Simulation summary

* Chevrel phase CaMo6Se8, iodine substituting for selenium (ISe) (next to 1 Ca and 3 Mo), 1 of 16 replaced: GFN1-xTB (tight binding) density of states within about 0.4 eV of the Fermi level 0.683 states/eV per atom
* Pd2Au2Al (I4/mmm), zinc substituting for aluminum (ZnAl), 1 of 5 replaced: DFT-PBEsol density of states within about 0.4 eV of the Fermi level 0.291 states/eV per atom
* Sr5BiAs2 (Fmmm): DFT-HSE06 density of states within about 0.4 eV of the Fermi level 0.271 states/eV per atom
* MgIr2 (P63/mmc), neutral Mg-on-Ir antisite (6-fold site), 36-atom cell: optPBE-vdW density of states within about 0.4 eV of the Fermi level 0.712 states/eV per atom
* Pd2CuSn (P4/mmm), neutral tin-on-copper antisite defect (SnCu), supercell of 32 atoms: OFR2 density of states within about 0.4 eV of the Fermi level 0.451 states/eV per atom
* Zr5P2Se4 (C2/m), Hf substituting for Zr (site 1 of 3), 1 in 15: HSE06+D3(BJ) density of states within about 0.4 eV of the Fermi level 0.225 states/eV per atom
* Ir3NiSi2 (P-4m2): r2SCAN+SOC density of states within about 0.4 eV of the Fermi level 0.583 states/eV per atom
* WC-type ZrSe, neutral oxygen interstitial (O_i), supercell of 54 atoms: BEEF-vdW density of states within about 0.4 eV of the Fermi level 0.195 states/eV per atom